DFT results

[MoCl2(OH)3(H2O)]⁻(aq), distorted octahedral, triplet
functional: ωB97M-V/SMD//B3LYP-D4 with no outer waters
lowest Wiberg index of any molybdenum–chlorine bond: 0.50
highest Wiberg bond index (WBI) between Mo and Cl: 0.53
lowest Wiberg index between molybdenum and a hydroxo ligand: 0.73
maximum molybdenum–hydroxide bond order (Wiberg): 0.85
Wiberg bond order between Mo and coordinated water: 0.21

aqueous [MoO2Cl2(OH)]²⁻, trigonal bipyramidal, doublet
functional: ωB97M-V/SMD//B3LYP-D4 with no outer waters
lowest Wiberg index of any molybdenum–chlorine bond: 0.44
highest Wiberg bond index (WBI) between Mo and Cl: 0.47
Mo–O(oxo) WBI: 1.52
WBI of the Mo–O(hydroxide) bond: 0.61